Computed values

Task: estimate the DFT (r2SCAN) result for interstitial Co in BN (space group F-43m) (in the lowest form on its migration path) (remark: a rival form or path lies close; not checked against measurements).
Answer: relaxation volume (charge +1, Fermi level at the valence band top) 15.1 Å³ and relaxation volume (charge +1, Fermi level at the conduction band bottom) 15.7 Å³

Task: estimate the DD-r2SCAN result for the V_O–Ca_Hf complex in monoclinic hafnium oxide (space group P2_1/c) (in its lowest form at each charge) (remark: not checked against measurements).
Answer: relaxation volume (charge 0) 5.7 Å³, slope of the formation energy with tensile biaxial strain in the (001) plane (charge 0) -94 meV/% and slope of the formation energy with tensile strain under uniaxial stress along [100] (charge 0) -42 meV/%

Task: estimate the DFT (r2SCAN) result for the C_i defect in gold (in the lowest form on its migration path) (remark: the same calculation in PBEsol missed its lab check).
Answer: relaxation volume 13.5 Å³

Task: estimate the DFT (r2SCAN) result for the N_i–N_i complex in 4H-silicon carbide (in its lowest form at each charge) (remark: not checked against measurements).
Answer: relaxation volume (charge 0) 18.8 Å³, slope of the formation energy with tensile biaxial strain in the (001) plane (charge 0) -510 meV/%, slope of the formation energy with tensile strain under uniaxial stress along [100] (charge 0, minimum over orientations) -392 meV/% and slope of the formation energy with tensile strain under uniaxial stress along [100] (charge 0, maximum over orientations) -94 meV/%